At the LDA level, Al5AsSb4 [I-4] (remark: doubtful) shows an effective mass of electrons of 0.34 mₑ.
At the PET-OMAD-S+D3(BJ) (machine-learned potential) level, Y3Al3In2N8 [P2/m] shows a formation enthalpy of -1.09 eV atom⁻¹.
According to vdW-DF-cx, Zr3NiGa2Al3 [P-62m] has a density of states N(E) averaged over approximately EF ± 0.2 eV of 0.746 states/eV per atom.
According to LDA, Co2Pt [Cmcm] (moments aligned ↑↑↓↓) has a net magnetization of 0.00 μB per atom.
At the r²SCAN level, Cr4NiGaS8 [F-43m] (remark: doubtful: the run may have ended in a false, metastable or unconverged electronic or spin state; without LO-TO splitting) shows a highest Γ-point phonon frequency of 559 cm⁻¹.
According to HSE, Mn4CuTe8 [F-43m] has an atomic volume of 27.2 Å^3/atom.
At the PET-OMat-S (machine-learned potential) level, Y2ZnN [Cmcm] (remark: without LO-TO splitting) shows a highest Γ-point phonon frequency of 394 cm⁻¹.
At the PET-OMat-S (machine-learned potential) level, HfTi2Si3 [P-1] shows a B0 of 147 GPa.